Simulation summary

tetragonal (P42/nmc) ZrO2 with Bi on 12.5% of the cation sites and compensating vacancies on 3.12% of the O sites, stress-free, one quasi-random Zr28Bi4O62 cell; r²SCAN+rVV10 (remark: not checked against measurements); shortest cell edge in the pseudocubic setting 5.124 Å; bpc (apc ≤ bpc ≤ cpc) 5.136 Å; largest of the three pseudocubic cell lengths 5.243 Å
Zn-substituted m-phase Hf₀.₅Zr₀.₅O₂ (P21/c) with a Zn cation fraction of 3.12% and a compensating O-vacancy fraction of 1.56%, epitaxially strained to the (111) plane of the polar phase at 0% biaxial strain, in its own lowest-energy orientation, single Zr₁₆Hf₁₅ZnO₆₃ SQS; r²SCAN+rVV10 (remark: not checked against measurements; the monoclinic phase is strongly distorted); shortest cell edge in the pseudocubic setting 5.068 Å; bpc (apc ≤ bpc ≤ cpc) 5.174 Å; largest of the three pseudocubic cell lengths 5.387 Å